First-principles data

RPBE gives off-center substitutional F at the Si site in nickel disilicide (Fm-3m, #225) (remark: not checked against measurements; the real crystal may never be dilute in its defects) a defect formation energy relative to the lowest-energy F site at the Ni-rich limit where a native defect becomes spontaneous of 0.00 eV, a defect formation energy relative to the lowest-energy F site at the Si-rich limit where a native defect becomes spontaneous of 0.62 eV and a relative formation energy of F (most stable site = 0) at chemical potentials midway between the two limits of 0.00 eV.

DFT (PBEsol) gives interstitial F in TiSi2 (Fddd) (with a the shortest axis and c the longest) (remark: not checked against measurements; a host atom left its site as it relaxed) a defect formation energy relative to the lowest-energy F site at the Ti-rich limit where a native defect becomes spontaneous of 1.19 eV, a defect formation energy relative to the lowest-energy F site at the Si-rich limit where a native defect becomes spontaneous of 1.23 eV and a relative formation energy of F (most stable site = 0) at chemical potentials midway between the two limits of 0.31 eV.

RPBE gives a F-on-Si substitution in ruthenium monosilicide (Pm-3m, #221) (remark: not checked against measurements; may not be converged with the cell's size) a defect formation energy relative to the lowest-energy F site at the Ru-rich limit where a native defect becomes spontaneous of 0.00 eV, a defect formation energy relative to the lowest-energy F site at the Si-rich limit where a native defect becomes spontaneous of 1.45 eV and a relative formation energy of F (most stable site = 0) at chemical potentials midway between the two limits of 0.21 eV.

r2SCAN meta-GGA gives interstitial F in Al3Nb (I4/mmm) (D022 structure) (remark: not checked against measurements) a defect formation energy relative to the lowest-energy F site at the Al-rich limit where a native defect becomes spontaneous of 2.47 eV, a defect formation energy relative to the lowest-energy F site at the Nb-rich limit where a native defect becomes spontaneous of 0.00 eV and a relative formation energy of F (most stable site = 0) at chemical potentials midway between the two limits of 0.83 eV.